Compound; Symmetry; System; Functional; Remark; Result
monoclinic GdNO5H2; #4; (10-1) surface plane, terminated by 2 O over H, from the bulk band edges; r2SCAN+rVV10; -; electron affinity (EA) 3.08 eV
rhombohedral IrMn2Ba3O9; #166; (10-11) surface plane, terminated by half a layer of BaO over Ba, from the bulk band edges; DFT (r2SCAN); -; ionization potential (IP) 3.15 eV
Cu3PSe4; I-42m; Zn on Cu's site, site 4d at 0 0.5 0.25, in the growth that favours it most; r2SCAN with HSE06 band edges; further charges may be stable; ΔHf (EF = E_VBM + Eg/2) 0.73 eV
D022 Pd3V; -; (112) surface plane, terminated by Pd3V over Pd3V; DFT (r2SCAN); -; γ_surf 1.69 J m⁻²
GeO2; -; K migration by the interstitial mechanism, α-quartz, charge +1; hybrid DFT (HSE06); this method missed its lab check; migration barrier along [0 0 1] 0.24 eV
hexagonal YCoC6N6; #194; (10-10) surface plane, terminated by 2 N over Y, from the bulk band edges; hybrid DFT (HSE06); -; ionization potential (IP) 8.90 eV
NbWMo2B4; Amm2; (001) surface, ending in 2 B over 2 Mo and, on the other side, ending in 2 B over NbW; DFT (r2SCAN); -; "surface energy γ̄ (mean of top and bottom surfaces) 2.83 J m⁻²; mean tensile surface stress averaged over in-plane directions 3.6 N/m"
monoclinic CsTeSe3; #14; cesium vacancy, at the chemical potential limit most favorable to the defect; r2SCAN+rVV10 with HSE06 band edges; -; "formation energy in the 0 charge state with the Fermi level at the valence band maximum 0.68 eV; formation energy in the -1 charge state with the Fermi level at the valence band maximum 0.71 eV"